{"formula": "francium gold sulfide (FrAuS)", "sg": "Cmcm, orthorhombic", "xc": "HSE", "calculated band gap [eV]": 2.61}
{"formula": "Mg2Ag5Ga4 intermetallic", "sg": "Immm, orthorhombic", "xc": "r²SCAN", "calculated band gap [eV]": 0.00}
{"formula": "cesium rubidium chromium bromide (Cs2RbCr2Br7)", "sg": "I4/mmm, tetragonal", "xc": "HSE", "calculated band gap [eV]": 0.12}
{"formula": "NiCuZn2 intermetallic", "sg": "Cmmm, orthorhombic", "xc": "r²SCAN", "calculated band gap [eV]": 0.00}
{"formula": "Zr5FePb3", "sg": "P63/mcm", "xc": "r²SCAN", "calculated band gap [eV]": 0.00}
{"formula": "sodium nickel neptunium sulfide (Na2Ni2NpS4)", "sg": "C2/m, monoclinic", "xc": "HSE", "calculated band gap [eV]": 1.78}
{"formula": "lanthanum tin selenide (LaSnSe)", "sg": "P4/nmm, tetragonal", "xc": "r²SCAN+rVV10", "calculated band gap [eV]": 0.00}
{"formula": "rubidium cobalt sulfide (Rb2Co3S4)", "sg": "Ibam, orthorhombic", "xc": "HSE", "calculated band gap [eV]": 2.61}
{"formula": "C12H16Cl2N4O5", "sg": "P-1", "xc": "HSE", "calculated band gap [eV]": 3.64}
{"formula": "Ti8Zn", "sg": "I4/mmm", "xc": "r²SCAN", "calculated band gap [eV]": 0.00}
{"formula": "lanthanum bismuth oxide (La2Bi4O9)", "sg": "C2, monoclinic", "xc": "HSE", "calculated band gap [eV]": 2.56}
{"formula": "Li4PTe", "sg": "P-1, triclinic", "xc": "HSE", "calculated band gap [eV]": 2.34}
{"formula": "RbTlSbF5", "sg": "Cmcm, orthorhombic", "xc": "HSE", "calculated band gap [eV]": 5.40}
{"formula": "ordered CaSn0.75Ge0.25N2", "sg": "R-3m, rhombohedral", "xc": "HSE", "calculated band gap [eV]": 2.56}
{"formula": "Mg6CuAu5 intermetallic", "sg": "Cmmm, orthorhombic", "xc": "r²SCAN", "calculated band gap [eV]": 0.00}
{"formula": "scandium rhodium phosphide (ScRhP)", "sg": "P-62m, hexagonal", "xc": "r²SCAN", "calculated band gap [eV]": 0.00}